DFT results

amorphous HfO₂ with 6.7 OH/nm², reaction O-H* + HfCp2Me2 → O-Hf(C5H5)Me2* + CpH (HfCp2Me2 = bis(cyclopentadienyl)dimethylhafnium), 1.19 nm² of surface per supercell / optB88-vdW//r²SCAN+rVV10 (remark: not checked against measurements; one patch of a glass that a learned potential made) / reaction energy (from the separated reactants to the adsorbed products) -1.10 eV / reaction energy (from the separated reactants to the separated products) -0.53 eV / desorption energy of the gaseous product 0.57 eV
Cd-doped m-HfO₂ (P21/c), 9.38 cat% Cd, with 4.69% compensating O vacancies, 0 GPa, Hf₂₉Cd₃O₆₁ quasirandom supercell, single configuration / r²SCAN (remark: not checked against measurements) / mean optical permittivity 4.48
ordered Hf₀.₅Zr₀.₅O₂ (Pc), aluminum incorporated on the hafnium sublattice, polar orthorhombic phase, Hf and Zr in alternate (001) planes, charge 0, spin 1/2, about C1 symmetry, nucleus: O with 1 Al at 1.97 Å, 1 Hf at 2.04 Å and 1 Zr at 2.17 Å, 2.46 Å from the atom with the most spin / HSE06 (remark: a lower, rearranged state exists) / principal ¹⁷O hyperfine value (smallest in size) -3.09 MHz / principal ¹⁷O hyperfine value (middle in size) -3.52 MHz / principal ¹⁷O hyperfine value (largest in size) -56.8 MHz / core-polarization part of the isotropic ¹⁷O hyperfine coupling 14.9 MHz
bare Cu(111) surface, C atom (in C2H6ClSi; bonded to 3 H and Si; one of 2 alike) of reacted SiMe2Cl2 (split into C2H6ClSi (on Cu) and Cl (on Cu)), coverage 1.14 × 10¹⁴ cm⁻² / r²SCAN on r²SCAN+rVV10 geometries (remark: other products may be lower) / Bader charge of C (ground state) -0.78 e / Bader charge of C (with the core hole, counting its charge) -1.41 e / adsorbate's gain of Bader electrons with the core hole (which overstates the charge transfer) 0.56
H-transfer step from adsorbed RuH(PF₂)₂(PF₃)₂ to the Ru(0001) surface, RuH(PF₂)₂(PF₃)₂* → Ru(PF₂)₂(PF₃)₂* + H* / harmonic transition-state theory on RPBE//rev-vdW-DF2 (remark: a bond is so stretched that an adsorbate may be little more than its pieces) / log10 of the forward rate constant in s⁻¹ (200 °C) 12.6 / log10 of the forward rate constant in s⁻¹ (300 °C) 12.7 / log10 of the forward rate constant in s⁻¹ (400 °C) 12.7
polar orthorhombic (Pca21) HfO2 with Al on 6.25% of the cation sites and compensating vacancies on 1.56% of the O sites, with the dopants filling adjacent cation planes in turn, normal to the polar phase's c axis, stress-free, Hf30Al2O63 cell, single domain, axis 1 the long one and 3 along the polarization as counted from fluorite / GGA-PBEsol (remark: not checked against measurements) / piezoelectric constant d33 -1.8 pm/V / piezoelectric constant d31 -4.3 pm/V / piezoelectric constant d32 -1.4 pm/V / piezoelectric constant d15 -3.8 pm/V / piezoelectric constant d24 8.1 pm/V / piezoelectric constant d33,f of a clamped film (along c) -3.39 pm/V
a-In–Ga–Zn–O with cation ratio In:Ga:Zn = 4:2:3, O atom (bonded to 1 In and 2 Zn; 3.51 Å from the defect) at an O vacancy (charge 0; the missing O was bonded to 2 In and 2 Zn; nearest metals In at 2.1 Å, Zn at 2.1 Å, Zn at 2.6 Å, In at 3.2 Å and In at 3.5 Å) / HSE06 on r²SCAN geometries (remark: such values missed their lab check; a learned potential made the glass; it may ionize in a larger cell; includes a lasting rearrangement of the glass) / quadrupole coupling C_Q of ¹⁷O 5.75 MHz
the gas-phase abstraction SiHCl3 + NH2 → SiCl3 + NH3 / PBE0-D3(BJ)//ωB97X-D3(BJ) (remark: the same calculation in ωB97M-V missed its lab check on activation energies) / activation enthalpy at 298 K (from separated reactants, doublet path) -2.0 kJ/mol
Rh2Si (Pnma), Rh on Si's site paired with one Si vacancy / RPBE + transition-state theory with r²SCAN vibrations (remark: the same calculation in r2SCAN missed its lab check on diffusion in compounds; a lower path may exist) / log10 of the defect's own diffusion coefficient in cm²/s at 300 °C (along c) -23.9
gas-phase dissociative electron attachment e⁻ + InMePh → InMe⁻ + Ph / CCSD(T)//ωB97X-D3(BJ) (remark: not checked against measurements) / thermochemical threshold energy at 0 K 1.39 eV
polar orthorhombic (Pca21) ZrO2 with La on 6.25% of the cation sites, Ge on 3.12% of the cation sites and compensating vacancies on 1.56% of the O sites, stress-free, one quasi-random Zr29La2GeO63 cell, single domain, axis 1 the long one and 3 along the polarization as counted from fluorite / HSE06 (remark: not checked against measurements; the polar phase is strongly distorted) / elastic constant C44 52 GPa / elastic constant C55 50 GPa / elastic constant C66 75 GPa
Al(acac)Cl adsorbed on Al-terminated RuAl(100), acac: acetylacetonate / rev-vdW-DF2 / net Bader charge on the adsorbate -1.19 e / work function change on adsorption (one adsorbate per 1.07 nm²) 0.44 eV / highest harmonic wavenumber of the adsorbate 3054 cm-1
Al₃Sc (Pm3̄m), germanium diffusion via vacancies, Al-site species + V_Al pair, chemical-potential range cut off by elemental precipitation or spontaneous vacancies, stability against other compounds not imposed / r²SCAN (remark: this method missed its lab check; diffusion in real samples may be far faster) / activation energy of diffusion with equilibrium vacancies (Al-rich) 2.45 eV / activation energy of diffusion with equilibrium vacancies (Sc-rich) 1.79 eV
gas-phase reaction Al(N(CH3)2)F2 → AlHF2 + CH3NCH2 / RPBE//PBE0-D3(BJ) (remark: the same calculation in ωB97M-V missed its lab check on main-group barriers) / activation enthalpy at 298 K (one step) 142.5 kJ/mol
β-ZrF₄ (100) surface, reaction ZrCl* + F* + HCl(g) → ZrCl2* + HF(g) at a top Zr atom (originally bonded to 6 F), periodic surface cell, 1.54 nm² in area / r²SCAN+rVV10 (remark: not checked against measurements) / reaction energy of the ligand's uptake 0.34 eV
Si–N bond cleavage in the silicon nitride cluster model Si(NH₂)₂F-NHSiH₃ by HF with acetic acid in aqueous solution, explicit solvation by 3 extra waters, 1 molar etchant in preassociated form, associative channel / LC-ωPBE-D3(BJ)/SMD//B3LYP-D4 (remark: this method missed its lab check) / Gibbs energy of the reactant complex relative to the separated reactants (25 °C) 4.0 kJ/mol / Gibbs energy of the first intermediate relative to the separated reactants (adduct, 25 °C) -52.5 kJ/mol / Gibbs energy of the second intermediate relative to the separated reactants (adduct, 25 °C) -56.0 kJ/mol / Gibbs energy of the third transition state relative to the separated reactants (Si-O forms, 25 °C) -33.8 kJ/mol / Gibbs energy of the third intermediate relative to the separated reactants (adduct, 25 °C) -78.0 kJ/mol / Gibbs energy of the fourth intermediate relative to the separated reactants (adduct, 25 °C) -85.6 kJ/mol
bare, unpassivated (101̄0) GaN, surface Ga atom (bonded to 3 N, and to Cl of the adsorbate; 0.2 Å below the adsorbate-free surface's top heavy atom) beside reacted SiMe3Cl (split into C2H6ClSi (on Ga and N) and CH3 (on Ga)), coverage 1.01 × 10¹⁴ cm⁻² / PBEsol ΔSCF on r²SCAN+rVV10 geometries (remark: its lab check passed, but had no case like this; other products may be lower) / core-level Ga 2p3/2 binding-energy shift (relative to the substrate's own line) 0.42 eV
perovskite SrTiO₃ with 1 Ga_Ti and 1 Ta_Ti substitutions in 8 formula units, lowest arrangement found, stress-free, space group R3, pseudocubic axes a ≤ b ≤ c, single domain at 0 K and fixed strain / GGA-PBEsol (remark: the same calculation in r2SCAN+rVV10 missed its lab check; functionals disagree over twofold along one direction; functionals disagree on whether it's polar; the cell is polar, so this may be a frozen ferroelectric's response; omits the quantum motion that keeps real SrTiO3 non-polar) / lowest principal static permittivity 140 / middle principal static permittivity 163 / highest principal static permittivity 163
polar orthorhombic (Pca21) ZrO2 with La on 6.25% of the cation sites and Ta on 6.25% of the cation sites, (001) film at -2% biaxial strain, one quasi-random Zr28La2Ta2O64 cell / r²SCAN+rVV10 / effective coordination number of O 3.3 / mean bond length of O 2.129 Å
gaseous AlMe2(NMe3), name: dimethyl(trimethylamine)aluminium / ωB97M-V//ωB97X-D3(BJ) / Al 3p share of the extra electron's orbital in the relaxed anion 42 % / Al 3s share of the extra electron's orbital in the relaxed anion 30 % / C 2p share of the extra electron's orbital in the relaxed anion 8 % / H 1s share of the extra electron's orbital in the relaxed anion 6 % / share of the extra electron's orbital in the relaxed anion that lies outside the free atoms' occupied shells 9 % / root-mean-square radius of the extra electron's orbital in the relaxed anion 2.3 Å
the reaction [AlH(CH3)2]2(g) + 1/2 [NiCl2]2(g) → Ni(s) + Al(CH3)3(g) + Al(CH3)Cl2(g) + H2(g) / rev-vdW-DF2 (remark: this method missed its lab check, putting depositions too far uphill) / electronic reaction energy -2.45 eV / reaction free energy with each gas at 1 bar (200 °C) -3.41 eV / reaction free energy with each gas at 1 bar (300 °C) -3.59 eV / reaction free energy with each gas at 1 bar (400 °C) -3.78 eV
ZnO in the flat-layer P6_3/mmc-type hexagonal structure (planarity imposed), 66.7% of cation sites occupied by Mg, in-plane cell vectors of the wurtzite phase's (0001) plane scaled by -1% biaxial strain, one special quasi-random Mg₃₂Zn₁₆O₄₈ cell / HSE06 on r²SCAN+rVV10 geometries (remark: not checked against measurements) / highest filled level relative to the wurtzite film's (aligned at the anions) 0.41 eV / lowest empty level relative to the wurtzite film's (aligned at the anions) 0.69 eV
amorphous Ga₂O₃, Ga atom (bonded to 5 O; to 6 O without the defect; 2.13 Å from the defect) at an O vacancy holding one H (charge +1; as H on metal; the missing O was bonded to 4 Ga; nearest metals Ga at 1.8 Å, Ga at 2.1 Å, Ga at 2.2 Å, Ga at 2.3 Å and Ga at 3.4 Å) / LAK on r²SCAN geometries (remark: such values missed their lab check; a learned potential made the glass) / quadrupole coupling C_Q of ⁷¹Ga -19.9 MHz
a single Ir adatom on Co(0001) under 1.5% of biaxial tension / RPBE / distance to the nearest Co atom (at its lowest site) 2.36 Å / height above the clean surface's outermost atom (at its lowest site) 1.81 Å / Bader charge (at its lowest site) -0.47 e / magnitude of its Hirshfeld spin moment (at its lowest site) 1.46 μB / energy in the hcp hollow less that in the fcc hollow -0.119 eV
a-GaZnO (Ga:Zn = 1:1), Zn atom (neighbours O at 1.98, 2.03, 2.07, 2.09 and 2.16 Å; nearest metal Ga at 2.92 Å; 4.75 Å from the defect) at an O vacancy holding one H (charge 0; as H on metal; the missing O was bonded to 2 Ga and 1 Zn; nearest metals Ga at 1.8 Å, Ga at 2.0 Å, Zn at 2.4 Å, Ga at 3.6 Å and Ga at 3.7 Å) / LAK on r²SCAN geometries (remark: a learned potential made the glass; this form is never the stable one in HSE06) / net s spin on the atom (in its PAW sphere) 0.002 electrons / net p spin on the atom (in its PAW sphere) 0.002 electrons / net d spin on the atom (in its PAW sphere) 0.003 electrons
zinc blende ZnO with uncompensated vacancies on 6.25% of the O sites, relaxed lattice, Zn₄₈O₄₅ simulation cell / r²SCAN (remark: not checked against measurements) / lattice constant a 4.510 Å
SiI₄ on Si-terminated tetragonal MoSi₂(112) with 7.3 preadsorbed Si atoms/nm², slab area 1.24 × 10⁻¹⁴ cm² per cell / r²SCAN+rVV10//rev-vdW-DF2 (remark: the same calculation in rev-vdW-DF2 missed its lab check on clean surfaces; an adsorbate has partly split; an adsorbed state may be short-lived; the search may have missed a lower arrangement of the layer; it binds differently on the clean surface) / change in adsorption energy from the clean surface (positive if weaker) 1.11 eV
CrB-type YSi / GGA-PBEsol (remark: not checked against measurements) / ballistic conductance per area (across the (111) plane) 0.538 ×10¹⁵ S/m² / ballistic conductance per area (mean over all planes) 0.441 ×10¹⁵ S/m²
1L WSe₂ covered by amorphous Al₂O₃, O atom (bonded to 3 Al at 1.76 to 1.87 Å; 1.2 Å into the amorphous Al2O3 from the interface) in a stack / r²SCAN ΔSCF on HSE06+D3(BJ) geometries (remark: atoms' shifts narrowly missed their lab check; one small model of the interface) / core-level O 1s binding-energy shift (relative to the mean line inside the amorphous Al2O3) 0.06 eV
molecular H₂ at an interstitial site in a-InGaZnO₄ with a reduced density of 5.53 g/cm³, mean for sites next to voids, Fermi energy at the conduction band edge, with respect to gaseous H₂ / HSE06 (relaxed in HSE06) (remark: a learned potential made the glass; not checked against measurements) / formation energy (charge 0, where H2 stays whole) 0.05 eV
the gas-phase reaction MoHF3 → MoF2 + HF / transition-state theory on CCSD(T)//PBE0-D3(BJ) (remark: not checked against measurements; a large T1 diagnostic; the products need a change of spin) / log10 of the high-pressure rate constant in s⁻¹ (200 °C) -16.7 / log10 of the high-pressure rate constant in s⁻¹ (300 °C) -11.3 / log10 of the high-pressure rate constant in s⁻¹ (400 °C) -7.6
GaP, zirconium incorporated on the gallium sublattice, q = +1, defect density 1×10²⁰ cm⁻³, without phonon-carrier scattering / r²SCAN + T-matrix and Boltzmann transport (remark: this method missed its lab check on dopants that give free carriers; the defect's scattering is probably a little low) / lattice thermal conductivity at 200 K 55.0 W/(m K) / lattice thermal conductivity at 400 K 30.4 W/(m K) / lattice thermal conductivity at 600 K 21.8 W/(m K)